At the HSE06 level, a (100) film of Ta4Co5 (about 12 Å thick ({110} on the underlying cubic axes), with Rh for the outermost Co) shows a vacuum work function of 4.23 eV.
At the PBEsol level, a (110)-oriented slab of FeCoZn (ca. 10 Å thick, outermost cobalt exchanged for iridium) shows a vacuum work function of 5.04 eV.